formula	symmetry	system	theory	remark	magnetization M [μB per atom]	expt.
Mg2Mn2S3Se	Cm	+3% uniaxial strain along [001], other dimensions held	M06-2X	-	0.00	-
Fe2Pt	C2/m	P = 3 GPa	r²SCAN	-	2.04	-
HfZrCo2Au2Zn2	P-4m2	-	r²SCAN	-	0.44	-
ZrCo2Ga	Fm-3m	keeping the ZrPd2Ga lattice	PBEsol	-	0.26	-
Gd3Fe3AlGa2	Amm2	-	PBEsol	doubtful	2.39	-
CsCl-type iron monoaluminide	-	-0.8% equibiaxial strain in (111)	r²SCAN	doubtful: the cell's symmetry or starting geometry may have kept it from a lower structure	0.97	-
Ti2FeIr2CuGa2	P-4m2	P-4m2 ordering, 100% unlike pairs	r²SCAN	-	0.10	-
Sr2MnTaO6	Fm-3m	-	WC	-	0.40	-
Mo3Co2Ni	P-6m2	-	HSE06	-	0.54	-
CoIn2PbO6	R3	-	r²SCAN	-	0.30	-
Fe5Sn2Si	Cmmm	ε_[010] = +3%, uniaxial	r²SCAN	not the ground state; doubtful: it relaxed to a cell whose proportions differ from the given one's by over 8%	1.20	-
CoNiIn6	P4/mmm	-	r²SCAN	-	0.14	-
Cr2FeGaN	P4/mmm	+2.4% equibiaxial strain in (001)	LDA	-	0.30	-
Nb3Co3Pt2	Pmm2	keeping the Mo3Co3Pt2 lattice	HSE06	-	0.73	-
BaFePtP2	F222	-	HSE06	-	0.00	-
Sr8Ir4Fe3Co	R3m	-	rVV10	-	0.64	-
Ba2UCrO6	P4/mmm	P4/mmm order with 67% unlike pairs	PBEsol+SOC	-	0.38	-
PtFe5	C2/m	spins ferromagnetic	r²SCAN	-	2.45	-
Mo2Ru7Co3	Pm	+2.25% shear strain between [100] and [010]	HSE06	-	0.36	-
NbFe2	Fd-3m	-	LDA	-	0.66	-
Mn6ZnSn	P-6m2	keeping the Mn6ZnGe lattice	BEEF-vdW	-	0.82	-
MnAu6Cd	C2/m	-	WC	-	0.52	-
NdGaO3	Pnma	+1% biaxial strain in the (001) plane	PBEsol	-	0.60	-
MnNi6Ga	P-6m2	-	r2SCAN-L	-	0.77	-
LaFeO3	R-3c	spins up-up-down-down	PBEsol	-	0.00	LaFeO3 (orthorhombic perovskite, Pnma): saturation moment per atom 0.0088 μB (single crystal, in a saturating field, weak ferromagnetic moment of canted antiferromagnet)
potassium chromite (KCrO2)	C2/m	-	r²SCAN	-	0.00	-
Cu2MnSn	Fm-3m	parallel (FM) spin order	HSE06	-	1.08	Cu2MnSn (L2_1, Fm-3m): saturation moment per atom 1.03 μB
WCo	Pm-3m	-	TPSS	not the ground state	1.00	-
V3Se4Te2	P3m1	FM spin arrangement	GAM	-	0.34	-
Nb2CoAl4	Cm	magnetic moments reversed on every other (010) plane	PBEsol	-	0.00	-
Fe5Al3	Im-3m	-	HSEsol	-	1.60	-
PtCo3Ag3Cu	P-4m2	-	OFR2	-	0.71	-